Simulation summary

| Compound | Symmetry | System | Method | Remark | Result |
|---|---|---|---|---|---|
| amorphous SiBCN network in which 8% of the atoms are hydrogen (simulation cell Si28B24N54C8H10) | - | reaction Si-C + H2 → Si-H + H-C of one molecule with one Si-C bond, for a single 1.82 Å bond selected for its low transition-state energy, attacked Si coordinated by 3 N and 1 C, leaving C by 1 B and 2 Si at 106° and 133° to that bond | rev-vdW-DF2 on r2SCAN+rVV10 geometries | not checked against measurements; the glass is a bond-switching model; other bonds change too; this glass's gap and easiest reactions may be those of defects; counted from a lower form of the glass | initial-state energy (molecule next to the bond) referenced to the free gas and the bare glass -0.19 eV |
| amorphous SiO2 with 4.1×10¹⁴ OH/cm² | - | reaction Ru(PhEt)(Et-chd) → Ru(PhEt)* + Et-chd (Ru(PhEt)(Et-chd) = (1-ethyl-1,4-cyclohexadiene)(ethylbenzene)ruthenium) at a full inhibitor layer of (dimethylamino)trimethylsilane (bound by SiMe3(NMe2) + H* → SiC3H9* + C2H7N; 2.8 per nm²), less one molecule per cell,, 1.45 nm² of surface per supercell | optB88-vdW//r2SCAN+rVV10 | not checked against measurements; a spectator ligand has slipped on or left its metal; one patch of a glass that a learned potential made; the slab has a lower form | E(separated products) − E(separated reactants) 1.98 eV |
| C | Fd-3m | in compression along [110], other stresses relaxed | DFT-PBEsol | - | compressive Cauchy stress at a compressive strain of 0.8% 9.51 GPa; compressive Cauchy stress at a compressive strain of 2% 24.7 GPa; compressive Cauchy stress at a compressive strain of 4% 52.5 GPa; compressive Cauchy stress at a compressive strain of 6% 83.6 GPa; compressive Cauchy stress at a compressive strain of 8% 118.3 GPa; compressive Cauchy stress at a compressive strain of 10% 156.8 GPa |
| the gas-phase dissociative ionization e⁻ + POI → PI + O⁺ + 2 e⁻ | - | - | B2GP-PLYP-D3(BJ)//ωB97X-D3(BJ) | not checked against measurements | thermodynamic threshold energy at 0 K 19.85 eV |
| amorphous Al2O3 with 7.2×10¹⁴ OH/cm² | - | reaction O-[C10H23Si]* + MoCl5 → O-MoCl4* + [C10H23Si]Cl at a full inhibitor layer of (dimethylamino)dimethyl(octyl)silane (bound by SiMe2(nOct)(NMe2) + H* → SiC10H23* + C2H7N; 2.7 per nm²), less one molecule per cell,, 1.11 nm² of surface per supercell | optB88-vdW//r2SCAN+rVV10 | not checked against measurements; energies may be too low, as the slab itself rearranged; one patch of a glass that a learned potential made; the slab has a lower form | reaction energy to the adsorbed products, relative to the separated reactants -1.04 eV |
| gaseous MoCl(CO)4 | - | name: tetracarbonylchloromolybdenum | ωB97M-V//ωB97X-D3(BJ) | not checked against measurements | IE_v 8.36 eV; vertical EA 2.92 eV; adiabatic electron affinity 3.23 eV; anion vertical detachment energy 3.66 eV |
| rutile titania | - | Hf_{Ti} defect | DFT (r2SCAN) | - | Bader charge of the Hf atom in charge state 0 2.73 e |
| monoclinic (P21/c) HfO2 with Al on 6.25% of the cation sites and P on 6.25% of the cation sites | - | stress-free, one quasi-random Hf28Al2P2O64 cell | r2SCAN+rVV10 | - | average Bader charge of Al 2.59 e; average Bader charge of Hf 2.72 e; average Bader charge of P 3.87 e; average Bader charge of O -1.39 e |
| Si0.5Ge0.5(100)-2×1 with one Cl saturating the dangling bond of each dimer atom | - | etch step (*Ge)2(*SiCl)GeCl + HCl(g) → (*Ge)(*SiCl)GeCl2 + *GeH (HCl breaking the Ge-Ge back bond), Ge site with initial bond lengths Ge–Cl 2.16 Å, Ge–Ge 2.44 and 2.45 Å, Ge–Si 2.47 Å, cleavage of the 2.45 Å bond, 1.22 nm² surface cell | HSE06-D3(BJ)//r2SCAN+rVV10 with a ωB97M-V cluster correction | not checked against measurements; one random arrangement of the alloy | binding energy of the reactant to the surface (negative if bound) -0.15 eV; product energy minus the sum of the isolated reactant energies 0.37 eV |
| amorphous In-Zn-O with In:Zn = 5:1 | - | In atom (bonded to 6 O; 2.56 Å from the defect) at an O vacancy holding two H (charge +2; as one H on metal and a hydroxyl; the missing O was bonded to 3 In; nearest metals In at 2.1 Å, In at 2.1 Å, In at 2.3 Å, In at 3.4 Å and In at 3.6 Å) | DFT (r2SCAN) | not checked against measurements; a learned potential made the glass; includes a lasting rearrangement of the glass; without the cell's charged background, about 0.2 eV higher per unit of positive charge; with the core hole its sign may differ | In 1s binding energy shift in the initial-state approximation, relative to the In mean in the pristine film -0.27 eV; ΔE_B(In 1s, initial state) with respect to the same site in the defect-free cell -0.10 eV |
| amorphous HfO2 with 6.7×10¹⁴ OH/cm² | - | reaction O-H* + HfCp(NMe2)3 → O-Hf(C5H5)(NMe2)2* + HNMe2 (HfCp(NMe2)3 = (cyclopentadienyl)tris(dimethylamido)hafnium) at a full inhibitor layer of methanesulfonic acid (bound by MeSO3H + OH* → CH3SO3* + H2O; 4.2 per nm²), less one molecule per cell,, 1.19 nm² of surface per supercell | ωB97M-V//r2SCAN+rVV10 | not checked against measurements; a spectator ligand has slipped on or left its metal; one patch of a glass that a learned potential made; the reference layer relaxed to a lower form | reaction energy to the adsorbed products, relative to the separated reactants 0.55 eV |
| hafnium zirconate (HfZrO4) | Pc, monoclinic | H_{i}–v_{O} center, polar orthorhombic phase, Hf and Zr in alternate (001) planes, charge -2, spin 1/2, on the O site with 1 Hf and 2 Zr at a mean 2.11 Å, about C1 symmetry, nucleus: Hf with 1 H at 2.02 Å and 6 O at 2.03 to 2.19 Å, 3.7 Å from the atom with the most spin | hybrid DFT (HSE06) | hardly checked against measurements for such a metal; the isotropic part lacks core polarization | ¹⁷⁷Hf principal hyperfine coupling constant (smallest in magnitude) 14.2 MHz; principal component of A(¹⁷⁷Hf) with the second-largest magnitude 14.8 MHz; hafnium-177 hyperfine interaction tensor eigenvalue farthest from zero 18.9 MHz |
| otherwise H-covered Si(110) | - | band of the symmetric N-H stretch of NH2 bonded to Si (one mode per cell) at the reacting site after the step NH3(g) → NH2* + H* (at two bonded surface atoms (bare Si and bare Si)), 1.3 nm² cell | r2SCAN+rVV10 | not checked against measurements; this method's intensities are noisy on Si and Ge, and weak ones by twofold or more; the product may have lower forms | IR band intensity per simulation cell (electric field along the surface normal) 1.7 km/mol |
| tricobalt carbide (Co3C) | Pnma, orthorhombic | - | RPBE//rev-vdW-DF2 | not checked against measurements | enthalpy of formation at 298 K (harmonic approximation) 0.141 eV per atom |
| breakdown of Mo(PF2)2(PF3) already adsorbed on molybdenum (110) into Mo(PF2)2* and PF3* | - | - | harmonic transition-state theory on rev-vdW-DF2 | this method missed its lab check on barriers; a ligand is bound by another atom than usual; the saddle is mainly another motion than the bond's breaking; a reactant or product has no intact minimum; further bonds break past the saddle | log₁₀ of the forward rate constant k_f (s⁻¹) at 200 °C 12.1; log₁₀ of the forward rate constant k_f (s⁻¹) at 300 °C 12.2; log₁₀ of the forward rate constant k_f (s⁻¹) at 400 °C 12.3 |
| BH2OC(CF3)(CHC(CF3)(O))* → hfac* + BH2* on Ir(211) | - | hfac: hexafluoroacetylacetonate | harmonic transition-state theory on optB88-vdW//rev-vdW-DF2 | the same calculation in rev-vdW-DF2 missed its lab check on barriers; a lower path, on which other bonds change too, may exist; the barrier may be far too high, as the path may not begin at the reactant's lowest pose; further bonds break past the saddle | common logarithm of the rate constant of the back reaction in s⁻¹ per site, at 300 °C and unit coverages 4.4; common logarithm of the reaction probability per molecule striking the surface from the gas at 300 °C 0.0 |